ZrHfNbN3 in P3m1, -2.25% biaxial strain in the (0001) plane
functional: PBEsol
volume: 11.0 Å³/atom

monoclinic Sn5S2SeTe2 in No. 12, on the lattice of Pb5S2SeTe2
functional: r2SCAN
mean distance to the nearest neighbour: 2.959 Å
mean distance from the Sn site to its 6 nearest neighbours: 3.128 Å

monoclinic CdZn3S3Te in No. 8, +3% uniaxial strain along [100], other dimensions held
functional: revPBE0
calculated band gap: 1.74 eV

tetragonal potassium lithium iridium chloride (K2LiIrCl6) in No. 87
functional: PBEsol
density: 3.577 g/cm³
mean distance to the nearest neighbour: 2.519 Å
lattice constant a: 6.658 Å
lattice constant c: 10.27 Å
mean distance from the K site to its 12 nearest neighbours: 3.448 Å

Sr4MnCuO6 in C2/m
functional: LDA
net magnetic moment: 0.33 μB/atom

tetragonal SiC (silicon carbide) in No. 115
functional: HISS
calculated band gap: 0.00 eV
expt.: SiC (hexagonal, P63mc): band gap = 3.0 eV (293 K)

rock-salt tantalum carbide in No. 225, -1.5% uniaxial strain along [111]
functional: N12
remark: without LO-TO splitting
highest zone-center phonon frequency: 602 cm-1

Li2CdSiS2Te2 in Fmm2
functional: r2SCAN
remark: doubtful
static dielectric constant: 9.1